1. LiAgF5 (I-4): r2SCAN mean Bader effective charge QB of Li 0.92 e, mean Bader effective charge QB of Ag 1.84 e, mean Bader effective charge QB of F -0.55 e
2. TaOIBrCl (C2/m): r2SCAN+rVV10 mean Bader effective charge QB of Ta 2.57 e, mean Bader effective charge QB of O -1.18 e, mean Bader effective charge QB of I -0.31 e, mean Bader effective charge QB of Br -0.55 e, mean Bader effective charge QB of Cl -0.53 e
3. Sc3RuB7 (Cmcm): r2SCAN mean Bader effective charge QB of Sc 1.61 e, mean Bader effective charge QB of Ru -0.02 e, mean Bader effective charge QB of B -0.69 e
4. Ag2Cr2PS6 (C2/m): r2SCAN mean Bader effective charge QB of Ag 0.44 e, mean Bader effective charge QB of Cr 1.39 e, mean Bader effective charge QB of P 0.94 e, mean Bader effective charge QB of S -0.77 e
5. Ca2Pd3Ge2 (C2/m): r2SCAN mean Bader effective charge QB of Ca 1.40 e, mean Bader effective charge QB of Pd -0.70 e, mean Bader effective charge QB of Ge -0.34 e
6. Mg30ZnTiO32 (P4/mmm): r2SCAN+U mean Bader effective charge QB of Mg 1.74 e, mean Bader effective charge QB of Zn 1.30 e, mean Bader effective charge QB of Ti 1.51 e, mean Bader effective charge QB of O -1.72 e
7. CaSnAs (P4/nmm): r2SCAN+rVV10 mean Bader effective charge QB of Ca 1.44 e, mean Bader effective charge QB of Sn 0.05 e, mean Bader effective charge QB of As -1.50 e
8. Nb3Be3Ga2 (Cmcm): r2SCAN mean Bader effective charge QB of Nb 0.65 e, mean Bader effective charge QB of Be 0.67 e, mean Bader effective charge QB of Ga -1.66 e
9. Rh3VS4 (P-43m): r2SCAN mean Bader effective charge QB of Rh 0.27 e, mean Bader effective charge QB of V 1.36 e, mean Bader effective charge QB of S -0.54 e
10. BaZn2Sn2O7 (I4/mmm): r2SCAN mean Bader effective charge QB of Ba 1.59 e, mean Bader effective charge QB of Zn 1.35 e, mean Bader effective charge QB of Sn 2.59 e, mean Bader effective charge QB of O -1.35 e
11. Bi2InS4F (C2/m): r2SCAN mean Bader effective charge QB of Bi 1.48 e, mean Bader effective charge QB of In 1.44 e, mean Bader effective charge QB of S -0.89 e, mean Bader effective charge QB of F -0.82 e
12. Cs8Au5H (I-4): r2SCAN mean Bader effective charge QB of Cs 0.71 e, mean Bader effective charge QB of Au -0.97 e, mean Bader effective charge QB of H -0.79 e
13. Pb3AtBr5 (C2/m): r2SCAN+rVV10 mean Bader effective charge QB of Pb 1.17 e, mean Bader effective charge QB of At -0.41 e, mean Bader effective charge QB of Br -0.62 e
14. CsV3O6(TeO3)2 (P6_3): r2SCAN mean Bader effective charge QB of Cs 0.92 e, mean Bader effective charge QB of V 2.32 e, mean Bader effective charge QB of Te 2.44 e, mean Bader effective charge QB of O -1.06 e
15. Pd6Zn2As (P4_2/mnm): r2SCAN mean Bader effective charge QB of Pd -0.22 e, mean Bader effective charge QB of Zn 0.55 e, mean Bader effective charge QB of As 0.21 e
16. KLiFeBr4 (I-4): r2SCAN+U+rVV10 mean Bader effective charge QB of K 0.86 e, mean Bader effective charge QB of Li 0.89 e, mean Bader effective charge QB of Fe 1.21 e, mean Bader effective charge QB of Br -0.74 e
17. Fe5Co3 (I4/mmm): r2SCAN mean Bader effective charge QB of Fe 0.15 e, mean Bader effective charge QB of Co -0.26 e
18. Ca4Ta2O9 (P2_1/c): r2SCAN mean Bader effective charge QB of Ca 1.60 e, mean Bader effective charge QB of Ta 2.98 e, mean Bader effective charge QB of O -1.37 e
19. K2YScS4 (P2/m): r2SCAN mean Bader effective charge QB of K 0.80 e, mean Bader effective charge QB of Y 2.03 e, mean Bader effective charge QB of Sc 1.91 e, mean Bader effective charge QB of S -1.39 e
20. DyRhSn (P-62m): r2SCAN mean Bader effective charge QB of Dy 1.55 e, mean Bader effective charge QB of Rh -1.35 e, mean Bader effective charge QB of Sn -0.20 e
21. Rb2Pd2NpTe4 (C2/m): r2SCAN+rVV10 mean Bader effective charge QB of Rb 0.77 e, mean Bader effective charge QB of Pd -0.20 e, mean Bader effective charge QB of Np 1.63 e, mean Bader effective charge QB of Te -0.69 e
22. Y2MnIr4Ga3 (P-4m2): r2SCAN mean Bader effective charge QB of Y 1.86 e, mean Bader effective charge QB of Mn 0.71 e, mean Bader effective charge QB of Ir -1.41 e, mean Bader effective charge QB of Ga 0.40 e
23. TiNb2V2B6 (Cmmm): r2SCAN mean Bader effective charge QB of Ti 1.55 e, mean Bader effective charge QB of Nb 1.12 e, mean Bader effective charge QB of V 1.03 e, mean Bader effective charge QB of B -0.98 e
24. Li2CeBr6 (P-31m): r2SCAN+rVV10 mean Bader effective charge QB of Li 0.91 e, mean Bader effective charge QB of Ce 2.05 e, mean Bader effective charge QB of Br -0.64 e